First-principles data

With r2SCAN meta-GGA, we obtain for In$_{3}$Ta$_{2}$Sc$_{4}$N$_{3}$ in C2/c a field gradient Vzz (Ta) of 13.0 ×10²¹ V/m², a field gradient's asymmetry (Ta) of 0.32, a quadrupole coupling size (Ta) of 993 MHz and a highest NQR line (Ta) of 211 MHz.
Calculations on Na2ThUSe4 in P2/m with r²SCAN+rVV10 yield a sizes of spin moments (with spin-orbit coupling, U) of 2.49 μB.
Calculations on Al$_{2}$Co$_{3}$Mg in P4/mmm with r2SCAN meta-GGA yield an interband ε2 (3 eV) of 7.0 and an interband ε2 (5 eV) of 11.
With r2SCAN meta-GGA, we obtain for IrSrBN in P4/nmm an interband ε2 (0.5 eV) of 14, an interband ε2 (0.75 eV) of 8.0, an interband ε2 (1 eV) of 7.1, an interband ε2 (1.25 eV) of 8.4, an interband ε2 (1.5 eV) of 8.7 and an interband ε2 (2 eV) of 11.
With r²SCAN+rVV10, we obtain for HfBiSe in C2/m a states at the Fermi level of 0.26 per eV per atom.
Calculations on UAg$_{2}$Tl$_{2}$Te$_{4}$ in C2/m with r²SCAN+rVV10 yield an electron density of states mass of 4.6 m_e, an effective density of conduction states at 300 K of 2.5e+20 per cm³, a distance to the next conduction band of its spin of 0.19 eV, a hole mass of 1.5 m_e, a hole density of states mass of 2.3 m_e and an effective density of valence states at 300 K of 8.7e+19 per cm³.
With r²SCAN+U, we obtain for ordered Cs$_{2}$K$_{0.5}$Li$_{0.5}$FeF$_{6}$ in R-3m an electrons per atom (filled shells, Cs 5p) of 6.0, a band centre from the valence band top (filled shells, Cs 5p) of -5.16 eV, an electrons per atom (filled shells, K 3p) of 6.0, a band centre from the valence band top (filled shells, K 3p) of -10.04 eV, an electrons per atom (filled shells, Fe 3d) of 5.5 and a band centre from the valence band top (filled shells, Fe 3d) of -4.89 eV.
Calculations on La$_{3}$O$_{2}$N in Fddd with r2SCAN meta-GGA yield a reflectance (450 nm) of 4 %, a reflectance (550 nm) of 49 %, a reflectance (633 nm) of 81 % and a reflectance (650 nm) of 85 %.
Calculations on BaZn2In2 in I4/mmm with r2SCAN meta-GGA yield a bulk modulus of 47 GPa.
Calculations on C8H10N4NiO6 in P21/c with r²SCAN+rVV10 shifted to the HSE06 gap yield an onset of direct absorption at 1 per μm of 5.51 eV, a computed onset above band gap of 0.45 eV, an onset of direct absorption at 10 per μm of 5.64 eV, a direct absorption at 589 nm of 0.00 per μm and an efficiency of an ideal solar cell 0.5 μm thick by direct absorption of 0.0 %.
Calculations on Ba3Al2Si2 in Immm with r2SCAN meta-GGA yield an absorption of a small sphere in water (400 to 700 nm) of 13 μm²/μm³ and an absorption of a small sphere in water (700 to 1350 nm) of 4.8 μm²/μm³.
Calculations on Y$_{2}$TbCs$_{3}$S$_{6}$ in C2/m with r²SCAN+rVV10 shifted to the HSE06 gap yield a refractive index at long wavelengths of 2.17, an electronic permittivity of 4.70, a refractive index at 589 nm of 2.27, a birefringence at long wavelengths of 0.052, a birefringence at 589 nm of 0.065 and a Abbe number of 16.